| Formula | Case | Theory | Remark | Result |
|---|---|---|---|---|
| the reaction CH3CH(CH3)OH* → CH3C(CH3)OH* + H* on Ru(0001) precovered with 1.3 cod per nm² | 1.59 nm² cell, cod: 1,5-cyclooctadiene | optB88-vdW//rev-vdW-DF2 | the same calculation in rev-vdW-DF2 missed its lab check on clean surfaces' barriers; any barrier to entering the layer is left out | transition-state energy relative to the gas-phase reactant 0.12 eV |
| bond-breaking step MoF₅* → MoF₄* + fluorine adatom on molybdenum (110) with a preadsorbed NH density of 10.7 nm⁻² | 1.12 nm² of surface per periodic cell | rev-vdW-DF2 | this method missed its lab check on clean surfaces' barriers; the barrier may be too high, as the path starts above the reactants' lowest state; the saddle has no imaginary mode on a rigid slab; the layer rearranges into a higher form than its reference, and a lower one may exist | transition-state energy relative to the gas-phase reactant -1.96 eV; difference in gas-referenced transition-state energy between the covered and clean surfaces (covered − clean) 1.94 eV |
| (CH₃)₂NNH₂* → CH₃N(CH₂)NH₂* + H* on Rh(111) precovered with 6.0 Cl/nm² | 1.01 nm² of surface per periodic cell | RPBE//rev-vdW-DF2 | any barrier to entering the layer is left out | transition-state energy relative to the gas-phase reactant 0.84 eV |
| reaction HI* → H* + I* on Ir(111) precovered with 1.9 hfac per nm² | 1.61 nm² cell, hfac: hexafluoroacetylacetonate | rev-vdW-DF2 | this method missed its lab check on clean surfaces' barriers; any barrier to entering the layer is left out; the saddle is mainly another motion than the bond's breaking | transition-state energy relative to the gas-phase reactant -0.72 eV |